Hf4InC2P (#187)
functional: r2SCAN
real dielectric function ε_1(633 nm): 3.4
imaginary part of the dielectric function at 633 nm: 17

La2NiGe2 (#12)
functional: r2SCAN
real dielectric function ε_1(633 nm): 4.7
imaginary part of the dielectric function at 633 nm: 15

La2Pd2Zn (#127)
functional: r2SCAN
real dielectric function ε_1(633 nm): -6.8
imaginary part of the dielectric function at 633 nm: 14

Sn2SbSe (P4/mmm)
functional: r²SCAN+rVV10
real dielectric function ε_1(633 nm): -18
imaginary part of the dielectric function at 633 nm: 31

Ba2LaRh (#160)
functional: r2SCAN
real dielectric function ε_1(633 nm): 0.14
imaginary part of the dielectric function at 633 nm: 12

VMnRuAl (#216)
functional: r2SCAN
real dielectric function ε_1(633 nm): 13
imaginary part of the dielectric function at 633 nm: 34

La5Sb2NSe (#123)
functional: r²SCAN+rVV10
real dielectric function ε_1(633 nm): 4.2
imaginary part of the dielectric function at 633 nm: 5.7

La4CoPt (#15)
functional: r2SCAN
real dielectric function ε_1(633 nm): 0.63
imaginary part of the dielectric function at 633 nm: 18

ordered BaIn3.5Ga0.5 (#115)
functional: r2SCAN
real dielectric function ε_1(633 nm): -0.82
imaginary part of the dielectric function at 633 nm: 25

BaCa2Pt9 (#166)
functional: r2SCAN
real dielectric function ε_1(633 nm): -7.0
imaginary part of the dielectric function at 633 nm: 27

NbNi5Zn4 (P4/mmm)
functional: r2SCAN
real dielectric function ε_1(633 nm): -8.5
imaginary part of the dielectric function at 633 nm: 18

Nb3B4 (#71)
functional: r2SCAN
real dielectric function ε_1(633 nm): 1.2
imaginary part of the dielectric function at 633 nm: 18